First-principles data

We ran r2SCAN on Zn3STe2 (P3m1, No. 156) and found that its directional harmonic mean hole mass ⟨1/m_h*⟩⁻¹ is 0.313 m_0.
When KBa2BiO5 (Immm, No. 71) (under biaxial strain of -1.5% in the (010) plane) is calculated with SG4 (remark: doubtful), the directional harmonic mean hole mass ⟨1/m_h*⟩⁻¹ is 1.776 m_0.
When Pb5CdSn2S8 (Cm) is calculated with LDA, the directional harmonic mean hole mass ⟨1/m_h*⟩⁻¹ is 0.251 m_0.
We ran r2SCAN+SOC on AlB2N3 (P63/m, No. 176) and found that its directional harmonic mean hole mass ⟨1/m_h*⟩⁻¹ is 1.253 m_0.